DFT results

crystal	system	functional	remark	result
bare molybdenum (110) substrate	band of the antisymmetric deformation of CH3 bonded to N (the lower in wavenumber of 2 such; 2 modes per cell) at the reacting site after the step SiMe3(NMe2) → SiMe3* + NMe2*, A$_{cell}$ = 1.1 nm²	PBEsol	not checked against measurements; the product may have lower forms	IR intensity per cell with the field normal to the surface 0.4 km/mol
amorphous Ga-Zn oxide (Ga:Zn = 1:2)	Zn atom (bonded to 5 O; to 4 O without the defect; 3.94 Å from the defect) at an O vacancy (charge +2; the missing O was bonded to 1 Ga and 2 Zn; nearest metals Zn at 2.4 Å, Ga at 2.4 Å, Zn at 3.0 Å, Zn at 3.2 Å and Zn at 3.5 Å)	HSE06 on r2SCAN geometries	such values missed their lab check; a learned potential made the glass	nuclear quadrupole coupling constant C_Q of ⁶⁷Zn 25.6 MHz
GaN(0001):F (3 F per 4 top Ga)	reaction GaBr* + F* + SiBr4(g) → GaBr2* + SiFBr3(g) at a top Ga atom (originally bonded to 3 N and 3 F), A = 1.40 nm² per surface cell	ωB97M-V//r2SCAN+rVV10	not checked against measurements; a state may be metastable; the polar slab has an unscreened field	ligand uptake energy (negative = exothermic) -1.12 eV
proton dissociation step [Ru(C$_{2}$H$_{7}$NO)$_{2}$(H$_{2}$O)$_{2}$]^3+ <=> [Ru(C$_{2}$H$_{6}$NO)(C$_{2}$H$_{7}$NO)(H$_{2}$O)$_{2}$]^2+ + H^+ in water	ligand, in any protonation state: ethanolamine	LC-ωPBE-D3(BJ)/SMD//B3LYP-D4 with no outer waters and a literature proton hydration energy	the same calculation in ωB97M-V/SMD missed its lab check; the method's mean absolute error on like measurements is 4.1 log units	pKa value at 25 °C -2.9